SnSe3 (space group Pnma, No. 62)
functional: r2SCAN+rVV10
formation energy: -0.27 eV per atom

Ag2Nb2S5 (space group P21/m, No. 11)
functional: r2SCAN+rVV10
density ρ: 5.59 g cm⁻³
energy above the convex hull of competing phases: 17 meV per atom
energy of cohesion: 4.77 eV per atom
DOS(EF): 0.05 per eV per atom

MgPtSn2 (space group Cmcm, No. 63)
functional: DFT (r2SCAN)
computed band gap: 0.00 eV

MgSc2TaS6 (space group C2/m, No. 12)
functional: r2SCAN+rVV10
cell volume per atom: 20.1 Å³ per atom

TiTcO4 (space group I41md, No. 109)
functional: hybrid DFT (HSE06)
formation energy: -2.38 eV per atom

CsCeMnCl7 (space group P42/mmc, No. 131)
functional: r2SCAN+U
modulus of rigidity (G): 9 GPa
Young's modulus E: 22 GPa

SrPdF6 (space group R-3)
functional: DFT (r2SCAN)
modulus of rigidity (G): 30 GPa
Young's modulus E: 77 GPa

GeS2 (space group P6222, No. 180)
functional: DD-r2SCANH with spin-orbit coupling
computed band gap: 2.80 eV
measured: GeS2 (phase not stated): band gap 3.4 eV

CuZnV2O6 (space group P1, No. 1)
functional: r2SCAN+U
largest local moment: 0.72 μ_B
μ_0M_s: 0.11 T

Na4WSe4S (space group P21/c, No. 14)
functional: DFT (r2SCAN)
computed band gap: 1.25 eV

InNb6Te3Se5 (space group P-6, No. 174)
functional: DFT (r2SCAN)
cell volume per atom: 21.9 Å³ per atom

InMo2N3 (space group R-3m, No. 166)
functional: DFT (r2SCAN)
formation energy: -0.26 eV per atom

MgMoCo (space group P4mm, No. 99)
functional: DFT (r2SCAN)
cell volume per atom: 16.2 Å³ per atom

Sc3Ni8Zn3Al2 (space group Pm-3m, No. 221), (110) face, no spin
functional: DFT (r2SCAN)
surface energy: 1.56 J m-2

BaFe4O4(AsO4)2 (space group R3m)
functional: r2SCAN+U
bulk elastic modulus: 126 GPa

MgPtTe (space group F-43m, No. 216)
functional: r2SCAN+rVV10
computed band gap: 0.00 eV